Al4ScV (F-43m), no spin
functional: r2SCAN meta-GGA
shear elastic modulus: 93 GPa
Young's modulus: 218 GPa

Al3Ca2Mn5 (I4/mmm), double counting: fixed, kelvin: 600
functional: PBEsol+DMFT at 600 K with a fixed double counting, paramagnetic
gap in the paramagnetic DMFT spectral function: 0.0 eV
max. long-lived local moment mz (DMFT, PM phase): 3.4 μ_B
largest instantaneous local magnetic moment along one axis from DMFT: 3.55 μ_B

ClF2Gd (Cmcm)
functional: r2SCAN meta-GGA
remark: the magnetic order is undecided
largest local moment: 6.89 μ_B
net magnetization: 1.24 T
energy gain of the FM state over the most stable alternative spin configuration: 0.0 meV per magnetic atom

F3K (R-3m)
functional: DD-r2SCANH
calculated electronic band gap: 7.5 eV

YPd2B2C (I4/mmm)
functional: r2SCAN meta-GGA
magnetic moment: 0.0 μ_B/atom

EuLi2O4Si (I-42m)
functional: r2SCAN+rVV10
ρ_calc: 4.90 g/cm3
cohesive energy (E_coh): 5.64 eV atom⁻¹

silver plumbite (C2/c)
functional: r2SCAN meta-GGA
magnetic moment: 0.0 μ_B/atom

AsMn2NaSe (P4mm)
functional: r2SCAN meta-GGA
volume: 24 Å^3/atom